DFT results

A surface P atom (bonded to 2 In, and to O of the adsorbate; 1.3 Å above the adsorbate-free surface's top heavy atom) beside intact adsorbed O2 on bare InP(110) (coverage 0.68 per nm²) was studied in HSE06 ΔSCF on r2SCAN+rVV10 geometries (remark: its lab check passed, but had no case like this; a bond of the surface opens), where its P 2p3/2 binding energy (referenced to the vacuum level of the adsorbate-free surface, calibrated to one measured line) equals 134.34 eV and its P 2p3/2 chemical shift referenced to the substrate's own P 2p3/2 line equals 1.00 eV.